* Cu₄O₃ in I4₁/amd, no. 141, phosphorus-for-oxygen substitution (site 1 of 2), site fraction 1/12: r²SCAN+D3(BJ)-ATM density of states within about 0.4 eV of the Fermi level 0.237 states/eV per atom, spin polarisation near the Fermi level -29.12 %, net spin moment of the cell 3.008 μB, largest spin moment on one atom 0.553 μB
* CaY₆Se₈ in Fm-3m, no. 225: SG4 (remark: doubtful) density of states within about 0.4 eV of the Fermi level 0.418 states/eV per atom